Simulation summary

## ZrVTe4 (P2/m), isolated sheet, thickness of 2 layers
r2SCAN+rVV10 results
WF: 5.29 eV

## Au4GeBi2 (P2_1/m), (110) slab, 9.0 Å thick film
r2SCAN meta-GGA results
WF: 4.22 eV

## SrZn2GeSi (I4mm), (100) slab, 8.7 Å thick film
N12 results
WF: 3.09 eV

## Ni3GeSi (P-6m2), (11-20) slab, 11.4 Å thick film
HSE06 hybrid DFT results
WF: 4.94 eV

## YAg2In (Fm-3m), (110) surface, 7.3 Å film
r2SCAN+rVV10 results
WF: 3.89 eV

## LaAu2ZnAl, (100) thin film, ca. 8 Å thick, outermost aluminum exchanged for silicon
HSE06 hybrid DFT results
WF: 3.62 eV

## Zr4PtSi (P4/mcc), (101) slab, 6.2 Å thick film
WC results
WF: 3.19 eV

## Nb2Se, isolated sheet
vdW-DF2 results
WF: 4.39 eV

## Mg4IrRhGe2 (P-6m2), (11-20) slab, 10.7 Å thick film
r2SCAN+SOC results
WF: 4.25 eV

## Sc4SiPS2 (I-4m2), (100) slab, 13.1 Å thick film
DFT (PBEsol) results
WF: 3.69 eV

## BaPd2SnSb (P21/m), (010) surface, 9.3 Å film
DFT (PBEsol) results
WF: 3.89 eV

## CrAl4, (101) film, about 12 Å thick ({215} on the underlying tetragonal axes), with Ga for the outermost Al
HSE06 hybrid DFT results
remark: doubtful
WF: 4.25 eV

## ScAlGe, (100) thin film, with a thickness of about 8 Å, orientation given in the ordered crystal's own axes
HSE06 hybrid DFT results
WF: 3.22 eV

## La2Y3 (R-3m), (11-20) slab, 3.6 Å thick film
r2SCAN meta-GGA results
remark: doubtful: the cells may differ in a second way, such as a distortion that only some of them made, so their differences needn't come from the stated change
WF: 2.67 eV

## LiPrGe (P-62m), (10-10) surface, 6.2 Å film
r2SCAN meta-GGA results
remark: doubtful: the cell isn't fully relaxed
WF: 2.75 eV

## Hf6MnZn5 (Immm), (001) surface, 6.8 Å film
vdW-DF-cx results
WF: 3.90 eV

## ZrTaCSn (P-3m1), (10-10) slab, 11.4 Å thick film
HSE06 hybrid DFT results
WF: 3.60 eV

## Mg4TiPt5 (P4/mmm), (110) slab, 8.3 Å thick film
r2SCAN+SOC results
WF: 4.21 eV

## TiMoN (I4_1md), (110) slab, 7.4 Å thick film
DFT (PBEsol) results
WF: 3.57 eV

## CaMgIn (Pnma), (100) slab, 7.7 Å thick film
DFT (PBEsol) results
WF: 3.06 eV

## HfZrS2Te2 (P2/m), isolated sheet, thickness 1 layer
optB88-vdW results
WF: 5.17 eV

## Fe3Ni5 (R3m), (11-20) slab, 3.7 Å thick film
r2SCAN meta-GGA results
WF: 4.05 eV

## LaPtI, S(I) in a sheet, 1 in every 8 substituted
DFT (PBEsol) results
remark: doubtful
WF: 4.70 eV

## AlCu, (010) thin film, ~8 Å thick, indexed on the ordered crystal's axes, outermost Al replaced by Sn
HSE06 hybrid DFT results
remark: doubtful
WF: 4.09 eV